DFT results

FePt5Ni6 [Immm, orthorhombic] by PBEsol → density of states within about 0.4 eV of the Fermi level 1.315 states/eV per atom, spin polarisation near the Fermi level -33.38 %, largest spin moment on one atom 2.988 μB
CaTi4O8 [R-3m, rhombohedral] by r2SCAN → density of states within about 0.4 eV of the Fermi level 0.533 states/eV per atom
HfZr3C2N2 [Pmm2, orthorhombic], molybdenum incorporated on the zirconium sublattice (site 3 of 3), 1 in 12 by r2SCAN → density of states within about 0.4 eV of the Fermi level 0.253 states/eV per atom
Cu3Sn [P63/mmc], Ti substituting for Sn, 1 in 6 by r2SCAN → density of states within about 0.4 eV of the Fermi level 0.338 states/eV per atom
CaCr2B6 [Immm, orthorhombic], neutral antisite calcium on the chromium sublattice, 27-atom cell by PBEsol → density of states within about 0.4 eV of the Fermi level 0.362 states/eV per atom
Ru2Al3 [I4/mmm], Pt substituting for Al (next to 6 Al and 8 Ru), 16.7% Pt by r2SCAN → density of states within about 0.4 eV of the Fermi level 0.394 states/eV per atom
YAgSi [Pnma] by r2SCAN → density of states within about 0.4 eV of the Fermi level 0.200 states/eV per atom
Nb3Ru4Ga [R-3m] by M11-L → density of states within about 0.4 eV of the Fermi level 0.677 states/eV per atom
MgHf2C [R-3m, rhombohedral], nitrogen incorporated on the carbon sublattice, 1 in 13 by HSE06 → density of states within about 0.4 eV of the Fermi level 0.351 states/eV per atom
MgRuIrSn [F-43m, cubic], neutral antisite ruthenium on the magnesium sublattice, 32-atom cell by r2SCAN (remark: doubtful: the average over energy may be far from the value at the Fermi level itself, and can even change the other way) → density of states within about 0.4 eV of the Fermi level 0.459 states/eV per atom
Hf2ZrNi [P4/mmm, tetragonal], gold incorporated on the nickel sublattice, 1 in 8 by PBEsol → density of states within about 0.4 eV of the Fermi level 0.895 states/eV per atom
Pt3In8Ga [Pm-3m, cubic], cobalt incorporated on the platinum sublattice, 1 in 6 by r2SCAN+rVV10 → density of states within about 0.4 eV of the Fermi level 0.378 states/eV per atom
Sc4AsSbBi2 [P2/m, monoclinic] by HISS → density of states within about 0.4 eV of the Fermi level 0.116 states/eV per atom
Ti4Ge2AlPb [P2/m, monoclinic] by AM05 → density of states within about 0.4 eV of the Fermi level 0.584 states/eV per atom
CrIr3 [Pm-3m, cubic], gold incorporated on the iridium sublattice, 1 in 24 by r2SCAN → density of states within about 0.4 eV of the Fermi level 0.710 states/eV per atom, spin polarisation near the Fermi level 34.12 %, largest spin moment on one atom 2.562 μB
Ba5CaMg4 [P4/mmm], Ag substituting for Mg (site 2 of 2), 1 in 16 by r2SCAN → density of states within about 0.4 eV of the Fermi level 1.017 states/eV per atom
ZrNbSn2S8 [Pm], Bi substituting for Sn (site 2 of 2), 1 in 8 by HSE12s → density of states within about 0.4 eV of the Fermi level 0.158 states/eV per atom
CaLaAl2Si2 [C2/m] by HISS → density of states within about 0.4 eV of the Fermi level 0.335 states/eV per atom
Y3Ag3Si2Ge [P-62m, hexagonal] by r2SCAN → density of states within about 0.4 eV of the Fermi level 0.160 states/eV per atom
LaIrCu [C2/m, monoclinic], neutral iridium-site vacancy, 36-atom cell by r2SCAN+D3(BJ) → density of states within about 0.4 eV of the Fermi level 0.529 states/eV per atom
Pt2CuAl [P4/mmm, tetragonal], silver incorporated on the aluminum sublattice, 1 in 8 by rev-vdW-DF2 → density of states within about 0.4 eV of the Fermi level 0.269 states/eV per atom
Nb3S4 [P6_3/m, hexagonal], tantalum incorporated on the niobium sublattice, 1 in 12 by GFN1-xTB (tight binding) → density of states within about 0.4 eV of the Fermi level 0.891 states/eV per atom
Nb3Cr [Fm-3m, cubic], neutral antisite niobium on the chromium sublattice, 32-atom cell by HSE06 → density of states within about 0.4 eV of the Fermi level 0.961 states/eV per atom
ordered Zr0.625Ti0.375Se [Cm, monoclinic] by LDA → density of states within about 0.4 eV of the Fermi level 0.517 states/eV per atom
Nb4ZnAlC2 [P-6m2], P substituting for C, 1 in 8 by WC → density of states within about 0.4 eV of the Fermi level 0.488 states/eV per atom
YGa3 [Pm-3m, cubic] by AM05 (remark: doubtful) → density of states within about 0.4 eV of the Fermi level 0.357 states/eV per atom
Mg3Sc4Hf [P4/mmm, tetragonal], neutral scandium-site vacancy (next to 8 Mg and 4 Sc), 32-atom cell by PBEsol → density of states within about 0.4 eV of the Fermi level 1.165 states/eV per atom
SnZnSeTe [Cm, monoclinic], neutral tellurium-site vacancy, 36-atom cell by rVV10 → density of states within about 0.4 eV of the Fermi level 0.101 states/eV per atom
Fe2CoNi4 [R3m, rhombohedral] by r2SCAN → density of states within about 0.4 eV of the Fermi level 0.935 states/eV per atom, spin polarisation near the Fermi level -70.95 %, largest spin moment on one atom 2.788 μB
RuPt2Ni2Al5 [P4mm, tetragonal] by SCAN → density of states within about 0.4 eV of the Fermi level 0.374 states/eV per atom
PdNb2S6 [C2/m, monoclinic], phosphorus incorporated on the sulfur sublattice (site 1 of 3), 1 in 18 by HSEsol → density of states within about 0.4 eV of the Fermi level 0.094 states/eV per atom
Ti12PtIn3 [P4/mmm, tetragonal], neutral antisite platinum on the indium sublattice (site 2 of 2), 32-atom cell by PBEsol → density of states within about 0.4 eV of the Fermi level 1.390 states/eV per atom